Calculated properties

## amorphous Al2O3 with 7.2 F per nm², F atom (bonded to W; one of 3 alike) of intact adsorbed WF6, coverage 0.90 per nm²
HSE06 ΔSCF on r²SCAN+rVV10 geometries results
remark: its lab check passed, but had no case like this; one small patch, and a learned potential made the glass; the surface is metastable, as it has a lower form; a bond of the surface opens; less sure, as electrons probably drifted into a level that the hole pulls down
F 1s binding energy (referenced to the vacuum level of the adsorbate-free surface, calibrated to one measured line): 692.48 eV

## dried amorphous SiO2, with strained, exposed Si and 1.4 free OH per nm², F atom (bonded to Hf, and to Si of the surface) of intact adsorbed HfF4, coverage 0.69 per nm²
PBEsol ΔSCF on r²SCAN+rVV10 geometries results
remark: its lab check passed, but had no case like this; one small patch, and a learned potential made the glass; the surface is metastable, as it has a lower form; partly dissociated, with a bond stretched by over 18%; at best metastable, as a reacted form is lower
F 1s binding energy (referenced to the vacuum level of the adsorbate-free surface, calibrated to one measured line): 692.69 eV